one N atom on free-standing graphene with a divacancy whose 4 rim atoms each carry one H (position: landing site) was studied in r²SCAN+rVV10 (remark: an electronic state is unsure), where its guest harmonic frequency ω (highest mode, sheet held rigid) equals 826 cm-1, its 2nd highest harmonic wavenumber of the guest with the sheet frozen equals 707 cm-1 and its 3rd highest harmonic vibrational frequency of the guest (sheet fixed) equals 372 cm-1.
Within r²SCAN+rVV10, one Se atom on a suspended h-BN monolayer with a V_B whose 3 rim atoms are O-substituted (position: landing site) (remark: within the noise) is found to have a 2nd highest harmonic wavenumber of the guest with the sheet frozen of 78 cm-1 and a 3rd highest harmonic vibrational frequency of the guest (sheet fixed) of 73 cm-1.